Computed values

wurtzite AlN with Er on 8.33% of the cation sites, stress-free, one quasi-random Al44Er4N48 cell / PBEsol (remark: the same calculation in r2SCAN+rVV10 missed its lab check) / electromechanical coupling coefficient k_t²: 9.9 %
La-doped wurtzite Al0.75Sc0.25N with La on 12.5% of cation sites, 0 GPa, Al30Sc12La6N48 quasirandom supercell, single configuration / LDA (remark: the same calculation in r2SCAN+rVV10 missed its lab check) / electromechanical coupling coefficient k_t²: 17.0 %